Calculated properties

- Na3SnSi3O9F (space group C2/m), holes: r2SCAN with spin–orbit coupling (remark: The holes are so heavy that they may hop rather than move in bands, which the calculation assumes) Seebeck coefficient at 600 K (doping 1e+18 per cm³) 750 μV/K, Seebeck coefficient at 600 K (doping 1e+19 per cm³) 552 μV/K, Seebeck coefficient at 600 K (doping 1e+20 per cm³) 353 μV/K, Seebeck coefficient at 600 K (doping 1e+21 per cm³) 154 μV/K
- Sn2K2S5 (space group C2/c), n-type carriers: r2SCAN with spin–orbit coupling Seebeck coefficient at 600 K (doping 1e+18 per cm³) -616 μV/K, Seebeck coefficient at 600 K (doping 1e+19 per cm³) -418 μV/K, Seebeck coefficient at 600 K (doping 1e+20 per cm³) -229 μV/K, Seebeck coefficient at 600 K (doping 1e+21 per cm³) -77 μV/K